Computed values

Within r2SCAN, a fluorine substitutional on arsenic (F_As) in Al8SbAs7 in F-43m (ordered-alloy host, Wyckoff position 24g, coordinated by 4 Al atoms (mean bond length 2.47 Å)) is found to have a d_min(F–Al), q = +2 of 1.87 Å, an off-center displacement of F (charge state +2) of 1.06 Å, a d_min(F–Al), q = 0 of 1.90 Å and an off-center displacement of F (charge state 0) of 1.30 Å.